DFT results

We ran DFT-r2SCAN on a (001)-oriented surface of K₂VBr₆ (potassium vanadium bromide) (space group #12) (5.9 Å thick layer) and found that its EA is 5.66 eV.
When a (110)-oriented surface of FeIrCo₄ intermetallic (space group #47) (6.2 Å thick layer) is calculated with DFT-r2SCAN (remark: not the ground state), the calculated VBM–CBM gap is 0.00 eV.
When Zr2V3Ir (space group P63/mmc) is calculated with vdW-DF-C09 (remark: doubtful: it includes the strain energy of another functional's geometry), the heat of formation is -0.43 eV/atom.
When MnFe₂Ni₃ intermetallic (space group #123) is calculated with HISS, the electronic density of states near the Fermi level (within about 0.4 eV) is 0.372 states/eV per atom, the spin polarization ratio near the Fermi energy is -48.95 % and the maximum local spin moment is 3.933 μ_B.
When NbVNi₁₂In₂ intermetallic (space group #139) is calculated with DFT-r2SCAN, the atomic volume is 12.0 Å3/atom.
We ran r²SCAN+D3(BJ)-ATM+SOC on the (001) surface of Mg3WN3 (space group Cmcm) (8.9 Å film) and found that its electronic density of states near the Fermi level (within about 0.2 eV) is 0.273 states/eV per atom.
When a neutral Sn vacancy (next to 4 Au and 8 Pd) in Pd₇Au₆Sn₃ intermetallic (space group #123) (32 atoms per supercell) is calculated with DFT-HSE06, the electronic density of states near the Fermi level (within about 0.4 eV) is 0.239 states/eV per atom.
When YScSb₂ (yttrium scandium antimonide) (space group #164) is calculated with DFT-r2SCAN, the unit-cell parameter a is 4.256 Å and the unit-cell parameter c is 7.227 Å.
We ran DFT-PBEsol on Al₈NiCoPt₂Ru₄ (space group #139) and found that its atomic volume is 13.1 Å3/atom.
When the (100) surface of HoAu2Si2 (space group I4/mmm) (4.2 Å film) is calculated with DFT-PBEsol, the magnetic moment is 0.72 Bohr magnetons per atom.
We ran PET-MAD-S 1.6 (machine-learned potential) on a Sb-for-Pt substitution in Cr3Si-type PtV₃ (1/8 substitution) and found that its substitutional energy is 1.07 eV.
When an In-for-Ge substitution (4-fold site) in La₂AgZn₄Ge₃ (lanthanum silver zinc germanide) (space group #21) (1/9 substitution) is calculated with HISS, the electronic density of states near the Fermi level (within about 0.4 eV) is 0.218 states/eV per atom.